DFT results

amorphous In-Ga oxide (In:Ga = 1:5), O atom (bonded to 1 In and 2 Ga; 3.03 Å from the defect) at an O vacancy holding one H (charge -1; as H on metal; the missing O was bonded to 1 In and 2 Ga; nearest metals Ga at 1.3 Å, Ga at 2.0 Å, In at 2.2 Å, Ga at 3.5 Å and Ga at 3.6 Å)
functional: r²SCAN
remark: such values missed their lab check; a learned potential made the glass; metals trap two of the electrons, and in HSE06 such forms are almost never as stable as charge +1
quadrupole coupling C_Q of ¹⁷O: 4.10 MHz
field-gradient asymmetry η: 0.83

amorphous InGaZnO4 with 6.9 OH groups per square nanometer, reaction O-H* + Ta(NMe2)5 → O-Ta(NMe2)4* + HNMe2 (first ligand exchange), periodic surface cell, 1.16 nm²
functional: r²SCAN+rVV10
remark: this method missed its lab check on barriers; a barrierless path may exist; one patch of a glass that a learned potential made; other bonds change too; the saddle may be that of another motion
overall barrier (largest rise from any state to a later one, desorption included): 0.53 eV

HfSiO4 in I41/amd, La on Hf's site next to La on Hf's site, charge -1, spin 1/2, about C2h symmetry, nucleus: La with 8 O at 2.27 to 2.50 Å, part of the defect, 2.33 Å from the atom with the most spin, mean of 2 alike
functional: DD-PBE0 on HSE06 geometries
net spin on the atom (in its Voronoi cell): 0.011 electrons

C in Fd-3m, Ge on C's site next to a vacancy of C, charge +1, spin 1/2, about C2h symmetry, nucleus: C with 4 C at 1.53 to 1.55 Å, 2.44 Å from the atom with the most spin, mean of 4 alike
functional: r²SCAN on HSE06 geometries
remark: in a test radical the isotropic part was over 25% off the all-electron value
isotropic ¹³C hyperfine coupling a: 9.71 MHz
axial ¹³C hyperfine coupling b (A∥ = a + 2b): 2.77 MHz